1. the reaction HCOOH* → HCOO* + H* on Rh(111) precovered with 1.3 hfac per nm², 1.57 nm² cell, hfac: hexafluoroacetylacetonate: optB88-vdW//rev-vdW-DF2 (remark: the same calculation in rev-vdW-DF2 missed its lab check on clean surfaces' barriers; the clean surface's value is doubtful; the clean surface's cell may differ in width) coverage-induced shift of the transition-state energy from its clean-surface value, both relative to the gas phase -0.11 eV
2. α-quartz SiO2 in #154, N_O-B_Si associate, in its lowest form at each charge: DD-r2SCAN (remark: the spin is unsure; not checked against measurements) acceptor level (0/-) above Ev 5.23 eV, ∂(ε(0/-1) − E_VBM)/∂P -27 meV/GPa, pressure coefficient of the (0/-1) transition level relative to the conduction band, as depth below the CBM 156 meV/GPa
3. initially bare α-Al2O3(1-102), after replacing 0.8 O per nm² by 2 Cl each, 1.22 nm² cell: HSE06//r2SCAN+rVV10 highest occupied energy level in the top half of the slab with respect to vacuum -7.64 eV, conduction band edge of the slab's upper half on the absolute (vacuum) scale -2.13 eV
4. amorphous In-Ga-Zn oxide (In:Ga:Zn = 1:4:1), O atom (of a hydroxyl; neighbours Ga at 1.93 Å (which has 4 O), In at 2.21 Å (5 O); H at 0.974 Å; 0.97 Å from the defect) at interstitial H (charge +1; as a hydroxyl; nearest metals Ga at 2.4 Å, Ga at 2.6 Å, In at 2.6 Å, Zn at 2.8 Å and In at 3.3 Å): r2SCAN with a full core hole (remark: such values missed their lab check; a learned potential made the glass; includes a lasting rearrangement of the glass) chemical shift of the O K absorption edge onset vs. the same atom with the defect absent 1.88 eV, shift in the center of gravity of the O K-edge absorption relative to the same atom without the defect 0.86 eV